Computed values

Formula	Symmetry	System	Theory	Result
monoclinic SrMgZn<sub>4</sub>P<sub>4</sub>	C2/m	-	HSE06	computed electronic band gap 1.24 eV
Ba3Mn2Cd4Sb6	I4/mmm	-	HSE06	computed smallest direct band-gap energy E<sub>g</sub>,dir 0.55 eV
orthorhombic GeIBr	Pmmn	-	optB86b-vdW	heat of formation -0.42 eV/atom
orthorhombic ordered Sr<sub>0.5</sub>Ca<sub>0.5</sub>ZrO<sub>3</sub>	Pmn2<sub>1</sub>	-	r²SCAN	volume 13.4 Å^3/atom
tetragonal Pt<sub>2</sub>BeSi<sub>3</sub>	P-4m2	-	phonons alone in r²SCAN, at 300 K	electron mean free path λ at 300 K (r2SCAN) 5.6 nm
rhombohedral AgScTe<sub>2</sub>	R-3m	-	r²SCAN+rVV10	net magnetization 0.00 Bohr magnetons per atom
orthorhombic Hg(NH<sub>2</sub>)F	Pmma	-	HSE06+D3	heat of formation -0.68 eV/atom
RaGaSiH	P63mc	-	r²SCAN	maximum phonon frequency ω<sub>max</sub> at the Gamma point (no NAC) 1336 1/cm; ratio of strongest-line to total infrared intensity (I<sub>max</sub>/I<sub>tot</sub>) 44 %; band strength A of the most intense infrared absorption 3752 km/mol per formula unit; ΣI_IR/V (all modes) 96.46 km/mol per Å³
tetragonal Ba<sub>6</sub>ZnSn<sub>3</sub>Nb<sub>2</sub>O<sub>18</sub>	I4/mmm	-	r²SCAN	heat of formation -2.73 eV/atom
Ba2Y6Mg7	I4/mmm	-	r²SCAN	heat of formation -0.08 eV/atom
sulvanite-type Cu<sub>3</sub>NbS<sub>4</sub>	-	temperature: 600, bands: hse06, carriers: electrons, doping: 21	r²SCAN's bands fitted to HSE06's (with spin-orbit coupling)	bandgap of the input band structure (HSE06 with SOC) 2.59 eV
hexagonal Ra<sub>2</sub>SrBr<sub>6</sub>	P-6	-	r²SCAN, of the electrons alone	optical anisotropy Δn 0.012; n 1.852